DFT results

| Compound | Case | Functional | Remark | Energy of the most strongly bound state found (relative to the separated reactants) [eV] |
|---|---|---|---|---|
| 5-coordinate surface site on α-AlF3(01-12) | ligand transfer F* + SiCl4 → Cl* + SiFCl3, which hands Cl to a top Al atom (originally bonded to 5 F; already with 1 Cl in place of as many F), 1.92 nm² surface cell | RPBE//r2SCAN+rVV10 | not checked against measurements | -0.01 |